{"compound": "bare anatase TiO2(101)", "system": "surface O atom (bonded to 2 Ti, and to Hf of the adsorbate; level with the adsorbate-free surface's top heavy atom; one of 2 alike) beside the adsorbed product of the step Hf(NMe2)4 → Hf(NMe2)3* + NMe2*, coverage 0.86 per nm²", "method": "r2SCAN+rVV10", "remark": "the product may have lower forms", "smallest bonded O–Ti distance [Å]": 1.88, "max. O-Ti bond distance [Å]": 2.06, "O–Hf bond length to the adsorbate [Å]": 2.12}